Simulation summary

At the DFT-HSE06 level, CsMg2Be2As3 (Pmmm) shows a theoretical lowest direct bandgap of 1.781 eV.
Experiment gives TiO2 (anatase, I41/amd) a smallest direct gap of 3.5 eV. At the DFT-HSE06 level, titanium dioxide-II (Pbcn) shows a theoretical lowest direct bandgap of 4.271 eV.
At the LC-ωPBE level, Ag2TeCl6 (R-3) (+1% equibiaxial strain in (11-20)) shows a theoretical lowest direct bandgap of 8.147 eV.
According to TASK, CaV2O6 (P-31m) has a theoretical lowest direct bandgap of 2.345 eV.